N12-SX run on RbTlI2 (space group R-3m), (10-10) surface, 8.7 Å film (remark: doubtful: it includes the strain energy of another functional's geometry) finished: surface energy = 0.17 J/m²
PET-MAD-S 1.6 (machine-learned potential) run on orthorhombic CSi₄Sn (space group Imm2), (100) face, 5.4 Å film finished: surface energy = 1.05 J/m²
r2SCAN meta-GGA run on orthorhombic Au₂BaSe₄V (space group I222), (010) face, 7.8 Å film finished: surface energy = 0.12 J/m²
HSE06 hybrid DFT run on monoclinic Ir₃Se₂Te₄ (space group C2/m), (110) face, 7.7 Å film (remark: doubtful: it includes the strain energy of another functional's geometry) finished: surface energy = 1.22 J/m²
DFT (PBEsol) run on orthorhombic Al₃Pt (space group Pnma), (100) face, 13.7 Å film finished: surface energy = 1.71 J/m²
optB88-vdW run on CoPtNiSi3 (space group R3m), (11-20) surface, 5.6 Å film (remark: doubtful: it includes the strain energy of another functional's geometry) finished: surface energy = 1.74 J/m²
r2SCAN meta-GGA run on monoclinic AuHgS (space group C2/m), (001) face, 12.9 Å film finished: surface energy = 0.73 J/m²
r2SCAN meta-GGA run on PtCu4 (space group I4/m), (001) surface, 7.4 Å film finished: surface energy = 1.78 J/m²